AlSbO3 [R-3] by r2SCAN+D4 -> calculated direct band gap 3.98 eV